tetragonal NbTiGe2Sb2 [P4mm, No. 99]; DFT-r2SCAN; NN Ge–Ge separation 2.63 Å; distance between the nearest titanium and germanium atoms 2.74 Å; distance between the nearest niobium and germanium atoms 2.76 Å; distance between the nearest titanium and antimony atoms 2.85 Å; distance between the nearest niobium and antimony atoms 2.88 Å
hexagonal ZnNiDy [P-62m, No. 189]; DFT-r2SCAN; distance between the nearest nickel and zinc atoms 2.50 Å; distance between the nearest dysprosium and nickel atoms 2.81 Å
orthorhombic InMnYTe3 [Pnma, No. 62]; r²SCAN+rVV10; distance between the nearest manganese and tellurium atoms 2.69 Å; distance between the nearest yttrium and tellurium atoms 3.07 Å; distance between the nearest indium and tellurium atoms 3.46 Å
tetragonal ZnCuY4 [P4/mmm, No. 123]; DFT-r2SCAN; distance between the nearest yttrium and copper atoms 3.01 Å; distance between the nearest yttrium and zinc atoms 3.08 Å
LiMg2AlS4 [Pmn21]; DFT-r2SCAN; distance between the nearest aluminum and sulfur atoms 2.26 Å; distance between the nearest lithium and sulfur atoms 2.43 Å; distance between the nearest magnesium and sulfur atoms 2.43 Å
triclinic Ti5Cu2S10 [P-1, No. 2]; DFT-r2SCAN; distance between the nearest copper and sulfur atoms 2.40 Å; distance between the nearest titanium and sulfur atoms 2.42 Å
Mg2Ir4In2B [I4/mmm]; DFT-r2SCAN; distance between the nearest iridium and boron atoms 2.04 Å; distance between the nearest magnesium and boron atoms 2.29 Å; distance between the nearest iridium and indium atoms 2.87 Å
monoclinic PaK3F7 [Cm, No. 8]; DFT-r2SCAN; distance between the nearest protactinium and fluorine atoms 2.24 Å; distance between the nearest potassium and fluorine atoms 2.60 Å
HfTa5Mo6 [Immm]; DFT-r2SCAN; distance between the nearest tantalum and molybdenum atoms 2.77 Å; distance between the nearest hafnium and molybdenum atoms 2.82 Å
monoclinic PtPdTi2Ge2 [Pm, No. 6]; DFT-r2SCAN; distance between the nearest palladium and germanium atoms 2.55 Å; distance between the nearest titanium and palladium atoms 2.56 Å; distance between the nearest platinum and germanium atoms 2.57 Å
RbBiHg2Br8 [P-1]; r²SCAN+rVV10; distance between the nearest mercury and bromine atoms 2.54 Å; distance between the nearest bismuth and bromine atoms 2.84 Å; distance between the nearest rubidium and bromine atoms 3.42 Å
monoclinic Ag2CsP6O18 [C2/m, No. 12]; DFT-r2SCAN; distance between the nearest phosphorus and oxygen atoms 1.47 Å; distance between the nearest silver and oxygen atoms 2.05 Å; distance between the nearest cesium and oxygen atoms 3.28 Å